Computed values

Task: estimate the HSE06 on r²SCAN geometries result for an O atom (bonded to 2 In and 2 Zn; 3.57 Å from the defect) at an O vacancy (charge 0; the missing O was bonded to 1 In, 1 Ga and 1 Zn; nearest metals Zn at 1.7 Å, In at 1.7 Å, Ga at 2.8 Å, In at 3.1 Å and Ga at 3.3 Å) in low-density amorphous InGaZnO4 (5.24 g/cm³) (remark: such values missed their lab check; a learned potential made the glass).
Answer: ¹⁷O quadrupole coupling C_Q (eQV_zz/h) 3.70 MHz